First-principles data

RPBE//rev-vdW-DF2 predicts that the reaction 1/3 Ru3(CO)12(g) + 3/2 AlH(CH3)2(g) → RuAl(s) + 1/2 Al(CH3)3(g) + 4 CO(g) + 3/2 CH4(g) (remark: this method missed its lab check, putting depositions too far uphill) has a ZPE-uncorrected reaction energy (electronic energies only) of -0.19 eV, a Gibbs free energy of reaction at 200 °C and 1 bar partial pressure of each gas of -2.81 eV, a Gibbs free energy of reaction at 300 °C and 1 bar partial pressure of each gas of -3.33 eV and a Gibbs free energy of reaction at 400 °C and 1 bar partial pressure of each gas of -3.85 eV.

RPBE//rev-vdW-DF2 predicts that the reaction Ti(N(CH3)2)3Cp(g) + 2 SiH3N(CH3)2(g) → TiSi2(s) + CpH(g) + 3 HN(CH3)2(g) + 2 CH3NCH2(g) + 2 H2(g) (remark: this method missed its lab check, putting depositions too far uphill) has a ZPE-uncorrected reaction energy (electronic energies only) of 2.06 eV, a Gibbs free energy of reaction at 200 °C and 1 bar partial pressure of each gas of -1.41 eV, a Gibbs free energy of reaction at 300 °C and 1 bar partial pressure of each gas of -2.09 eV and a Gibbs free energy of reaction at 400 °C and 1 bar partial pressure of each gas of -2.77 eV.

r²SCAN+rVV10//rev-vdW-DF2 gives the reaction W((CH3)3CN)2(N(CH3)2)2(g) → W(s) + 2 CH3C(CH2)CH3(g) + 2 CH3NCH2(g) + 2 H2(g) + N2(g) (remark: this method missed its lab check, putting depositions too far uphill) a ZPE-uncorrected reaction energy (electronic energies only) of 4.77 eV, a Gibbs free energy of reaction at 200 °C and 1 bar partial pressure of each gas of -0.27 eV, a Gibbs free energy of reaction at 300 °C and 1 bar partial pressure of each gas of -1.16 eV and a Gibbs free energy of reaction at 400 °C and 1 bar partial pressure of each gas of -2.05 eV.

rev-vdW-DF2 gives the deposition of ZrSi2(s) from ZrCl4(g) and 4/3 Si3H8(g), releasing 2 SiCl2(g) and 16/3 H2(g) (remark: this method missed its lab check, putting depositions too far uphill) a ZPE-uncorrected reaction energy (electronic energies only) of 2.46 eV, a Gibbs free energy of reaction at 200 °C and 1 bar partial pressure of each gas of -0.43 eV, a Gibbs free energy of reaction at 300 °C and 1 bar partial pressure of each gas of -0.97 eV and a Gibbs free energy of reaction at 400 °C and 1 bar partial pressure of each gas of -1.51 eV.

optB88-vdW//rev-vdW-DF2 predicts that the overall reaction 5 Ti[CH3CH(CH3)O]4(g) + 3 SiCl4(g) → Ti5Si3(s) + 20 CH3C(CH3)O(g) + 4 H2(g) + 12 HCl(g) (remark: this method missed its lab check, putting depositions too far uphill) has a ZPE-uncorrected reaction energy (electronic energies only) of 40.72 eV, a Gibbs free energy of reaction at 200 °C and 1 bar partial pressure of each gas of 16.06 eV, a Gibbs free energy of reaction at 300 °C and 1 bar partial pressure of each gas of 11.64 eV and a Gibbs free energy of reaction at 400 °C and 1 bar partial pressure of each gas of 7.24 eV.

RPBE//rev-vdW-DF2 predicts that the reaction NiCp(NO)(g) + 23/4 O2(g) → Ni(s) + 5 CO2(g) + 1/2 N2(g) + 5/2 H2O(g) (remark: this method missed its lab check, putting depositions too far uphill) has a ZPE-uncorrected reaction energy (electronic energies only) of -25.85 eV, a Gibbs free energy of reaction at 200 °C and 1 bar partial pressure of each gas of -26.38 eV, a Gibbs free energy of reaction at 300 °C and 1 bar partial pressure of each gas of -26.53 eV and a Gibbs free energy of reaction at 400 °C and 1 bar partial pressure of each gas of -26.68 eV.

RPBE//rev-vdW-DF2 gives the reaction Rh(hfac)(CO)2(g) + 3/8 Al(CH3)3(g) → Rh(s) + 3/8 Al(hfac)(CH3)2(g) + 1/2 Hhfac(g) + 3/8 CH2CF2(g) + 9/4 CO(g) (Hhfac: hexafluoroacetylacetone (enol), hfac: hexafluoroacetylacetonate) (remark: this method missed its lab check, putting depositions too far uphill) a ZPE-uncorrected reaction energy (electronic energies only) of 1.11 eV, a Gibbs free energy of reaction at 200 °C and 1 bar partial pressure of each gas of -0.51 eV, a Gibbs free energy of reaction at 300 °C and 1 bar partial pressure of each gas of -0.82 eV and a Gibbs free energy of reaction at 400 °C and 1 bar partial pressure of each gas of -1.12 eV.

optB88-vdW//rev-vdW-DF2 predicts that the gas–solid reaction MoCl5(g) + 3/2 Si3H8(g) → MoSi2(s) + 5/2 SiCl2(g) + 6 H2(g), written per MoCl5 molecule (remark: this method missed its lab check, putting depositions too far uphill) has a ZPE-uncorrected reaction energy (electronic energies only) of -1.27 eV, a Gibbs free energy of reaction at 200 °C and 1 bar partial pressure of each gas of -4.81 eV, a Gibbs free energy of reaction at 300 °C and 1 bar partial pressure of each gas of -5.47 eV and a Gibbs free energy of reaction at 400 °C and 1 bar partial pressure of each gas of -6.13 eV.

r²SCAN+rVV10//rev-vdW-DF2 predicts that the reaction 3 Al(CH3CH(CH2)CH3)3(g) + 2 NiCp(NO)(g) → Ni2Al3(s) + 2 CpH(g) + 9 CH3C(CH2)CH3(g) + 7/2 H2(g) + 2 NO(g) (remark: this method missed its lab check, putting depositions too far uphill) has a ZPE-uncorrected reaction energy (electronic energies only) of 5.52 eV, a Gibbs free energy of reaction at 200 °C and 1 bar partial pressure of each gas of -3.92 eV, a Gibbs free energy of reaction at 300 °C and 1 bar partial pressure of each gas of -5.62 eV and a Gibbs free energy of reaction at 400 °C and 1 bar partial pressure of each gas of -7.33 eV.

rev-vdW-DF2 gives the reaction Ni(CH2CHCH2)Cp(g) + 7/2 AlH3(N(CH3)3)(g) → NiAl3(s) + 1/2 AlCp(g) + 1/2 CpH(g) + 7/2 N(CH3)3(g) + C2H4(g) + 7/2 H2(g) + CH4(g) (remark: this method missed its lab check, putting depositions too far uphill) a ZPE-uncorrected reaction energy (electronic energies only) of -2.69 eV, a Gibbs free energy of reaction at 200 °C and 1 bar partial pressure of each gas of -5.94 eV, a Gibbs free energy of reaction at 300 °C and 1 bar partial pressure of each gas of -6.62 eV and a Gibbs free energy of reaction at 400 °C and 1 bar partial pressure of each gas of -7.29 eV.

optB88-vdW//rev-vdW-DF2 gives the reaction Co(iPr-amd)2(g) + 2 SiCl4(g) + H2(g) → CoSi2(s) + 6 C2H4(g) + 4 HCN(g) + 8 HCl(g) (iPr-amd: N,N'-diisopropylacetamidinate) (remark: this method missed its lab check, putting depositions too far uphill) a ZPE-uncorrected reaction energy (electronic energies only) of 16.44 eV, a Gibbs free energy of reaction at 200 °C and 1 bar partial pressure of each gas of 4.48 eV, a Gibbs free energy of reaction at 300 °C and 1 bar partial pressure of each gas of 2.30 eV and a Gibbs free energy of reaction at 400 °C and 1 bar partial pressure of each gas of 0.13 eV.

RPBE//rev-vdW-DF2 predicts that the reaction 3 Ni(iPr-amd)2(g) + AlCl3(g) + 3/2 H2(g) → Ni3Al(s) + 3 HiPr-amd(g) + 3 CH3CHCH2(g) + 3 CH3CCH(g) + 3 CH3CN(g) + 3 HCl(g) + 3 NH3(g) (HiPr-amd: N,N'-diisopropylacetamidine, iPr-amd: N,N'-diisopropylacetamidinate) (remark: this method missed its lab check, putting depositions too far uphill) has a ZPE-uncorrected reaction energy (electronic energies only) of 4.84 eV, a Gibbs free energy of reaction at 200 °C and 1 bar partial pressure of each gas of -6.60 eV, a Gibbs free energy of reaction at 300 °C and 1 bar partial pressure of each gas of -8.78 eV and a Gibbs free energy of reaction at 400 °C and 1 bar partial pressure of each gas of -10.93 eV.

rev-vdW-DF2 gives the reaction 1/2 Al(CH3CH(CH2)CH3)3(g) + IrCl(CO)3(g) → Ir(s) + 1/2 Al(CH3CH(CH2)CH3)Cl2(g) + CH3C(CH2)CH3(g) + 3 CO(g) + 1/2 H2(g) (remark: this method missed its lab check, putting depositions too far uphill) a ZPE-uncorrected reaction energy (electronic energies only) of 1.52 eV, a Gibbs free energy of reaction at 200 °C and 1 bar partial pressure of each gas of -1.15 eV, a Gibbs free energy of reaction at 300 °C and 1 bar partial pressure of each gas of -1.64 eV and a Gibbs free energy of reaction at 400 °C and 1 bar partial pressure of each gas of -2.13 eV.

RPBE//rev-vdW-DF2 gives the reaction 3 MoO2Br2(g) + 4 SiH4(g) → Mo(s) + 2 MoOBr3(g) + 4 SiO(g) + 8 H2(g) (remark: this method missed its lab check, putting depositions too far uphill) a ZPE-uncorrected reaction energy (electronic energies only) of 6.22 eV, a Gibbs free energy of reaction at 200 °C and 1 bar partial pressure of each gas of 1.45 eV, a Gibbs free energy of reaction at 300 °C and 1 bar partial pressure of each gas of 0.53 eV and a Gibbs free energy of reaction at 400 °C and 1 bar partial pressure of each gas of -0.40 eV.

rev-vdW-DF2 predicts that the reaction Pt(CH3)3Cp(g) + 23 H2O2(g) → Pt(s) + 8 CO2(g) + 30 H2O(g) (remark: this method missed its lab check, putting depositions too far uphill) has a ZPE-uncorrected reaction energy (electronic energies only) of -72.61 eV, a Gibbs free energy of reaction at 200 °C and 1 bar partial pressure of each gas of -81.81 eV, a Gibbs free energy of reaction at 300 °C and 1 bar partial pressure of each gas of -83.64 eV and a Gibbs free energy of reaction at 400 °C and 1 bar partial pressure of each gas of -85.42 eV.

optB88-vdW//rev-vdW-DF2 gives the reaction Ni(acac)2(g) + SiH3N(CH3)2(g) → NiSi(s) + 2 Hacac(g) + CH3NCH2(g) + H2(g) (Hacac: acetylacetone (enol), acac: acetylacetonate) (remark: this method missed its lab check, putting depositions too far uphill) a ZPE-uncorrected reaction energy (electronic energies only) of 0.10 eV, a Gibbs free energy of reaction at 200 °C and 1 bar partial pressure of each gas of -1.42 eV, a Gibbs free energy of reaction at 300 °C and 1 bar partial pressure of each gas of -1.71 eV and a Gibbs free energy of reaction at 400 °C and 1 bar partial pressure of each gas of -2.00 eV.